Task: estimate the DFT-r2SCAN result for La4IrGa12 [Im-3m].
Answer: number of electrons in occupied 4s states per Ga atom 1.1, occupied Ga 4s band centre relative to E$_{F}$ -5.89 eV, number of electrons in occupied 4p states per Ga atom 1.9 and occupied Ga 4p band centre relative to E$_{F}$ -2.95 eV

Task: estimate the DFT-r2SCAN result for Pt$_{5}$B$_{2}$ [C2/c, monoclinic].
Answer: number of electrons in occupied 5d states per Pt atom 8.9, occupied Pt 5d band centre relative to E$_{F}$ -3.69 eV, number of electrons in occupied 2p states per B atom 2.5 and occupied B 2p band centre relative to E$_{F}$ -5.77 eV

Q: What does r2SCAN+U give for Cr$_{2}$Hg$_{6}$O$_{9}$ [P2$_{1}$2$_{1}$2$_{1}$, orthorhombic]?
A: The number of electrons in occupied 5d states per Hg atom is 9.9, the VBM-referenced center of mass of the occupied Hg 5d partial DOS is -5.14 eV, the number of electrons in occupied 3d states per Cr atom is 3.9, the VBM-referenced center of mass of the occupied Cr 3d partial DOS is -4.02 eV, the number of electrons in occupied 2p states per O atom is 4.8 and the VBM-referenced center of mass of the occupied O 2p partial DOS is -2.64 eV.

Task: estimate the DFT-r2SCAN result for SnAu$_{6}$Mg$_{5}$ [Cmmm, orthorhombic].
Answer: number of electrons in occupied 5d states per Au atom 9.8, occupied Au 5d band centre relative to E$_{F}$ -5.12 eV, number of electrons in occupied 5s states per Sn atom 1.7, occupied Sn 5s band centre relative to E$_{F}$ -7.63 eV, number of electrons in occupied 5p states per Sn atom 3.4 and occupied Sn 5p band centre relative to E$_{F}$ -3.86 eV